Computed values

When AgCuHgSnTe4 (I-4) is calculated with DFT (r2SCAN), the unit-cell edge length a is 6.403 Å, the cell length c is 12.50 Å, the ρ_calc is 6.486 g/cc, the mean distance to the closest neighbouring atom is 2.662 Å, the shortest bond length from Hg to its first coordination sphere is 2.867 Å and the first-shell Hg bond distance (max.) is 2.867 Å.
When Sc2Mg2O5 (P6_3/mmc, hexagonal) is calculated with MN15-L, the computed E_g (direct) is 4.302 eV.
When BiPu4Sb3 (Pm-3m, cubic) is calculated with PBEsol+SOC, the net magnetic moment μ is 2.3 μB/atom.
When Hg2Au4Ca (I4/mmm, tetragonal) is calculated with DFT (r2SCAN), the D(E) averaged from about 0.2 eV below to about 0.2 eV above E_F is 0.254 states/eV per atom.
When Cu3CoMg4 (P4/mmm, tetragonal) is calculated with SevenNet-0 (machine-learned potential), the lowest zone-center optical phonon frequency (negative if imaginary) is 58.46 cm⁻¹.
When AgK2Cs3Sb2 (R-3m, rhombohedral) (biaxial ε_∥ = -1.2%, (10-10) plane) is calculated with sX-LDA, the computed E_gap is 1.1 eV.
We ran TPSS on Zn3BeTe3S (R3m, rhombohedral) and found that its computed E_gap is 1.4 eV.
We ran DFT (r2SCAN) on PtVTi2N (P4/mmm, tetragonal) (biaxial ε_∥ = -0.5%, (110) plane) and found that its D(E) averaged from about 0.2 eV below to about 0.2 eV above E_F is 0.564 states/eV per atom, its E(ε) − E(0) is 0.967 meV per atom and its ⟨σ_∥⟩ (tension positive) is -2.313 GPa.